DFT results

Bi in place of Si at the interface of NiSi(010) on Si(001), 1.69×10¹⁴ per cm²
functional: r2SCAN meta-GGA
remark: an idealized interface; this method failed its lab check
segregation energy from bulk Si: -0.88 eV
impurity segregation energy (interface minus bulk NiSi): -1.69 eV
solute partitioning energy from silicon into NiSi: 0.82 eV
change in n-type Schottky barrier height (doped − undoped): -0.18 eV

fcc Rh(100)/tetragonal Sr<sub>3</sub>Ti<sub>2</sub>O<sub>7</sub>(001) contact
functional: r2SCAN+rVV10 with HSE06 band edges
remark: this method failed a lab check: a barrier's change between two metals on one substrate
n-type Schottky barrier height: 0.66 eV
p-type Schottky barrier height: 2.79 eV